{"compound": "TiBaH4", "space_group": "R-3m", "method": "HISS", "lowest Γ-point phonon frequency excluding acoustic modes (imaginary reported as negative) [cm-1]": 95.87}
{"compound": "SnRuMn2", "space_group": "F-43m", "system": "collinear uudd ordering", "method": "OFR2", "DOS within ~0.4 eV of EF [states/eV per atom]": 1.033, "largest on-site spin moment [Bohr magnetons]": 3.206, "energy relative to the ferromagnetically initialized state [meV per Mn atom]": -33.00}
{"compound": "RbKCs2Se6", "space_group": "Cm", "method": "PBE0", "calculated band gap [eV]": 2.4}
{"compound": "BiAg2SbS2Cl4", "space_group": "Amm2", "method": "HSE06+D3", "average volume per atom [Å^3/atom]": 24}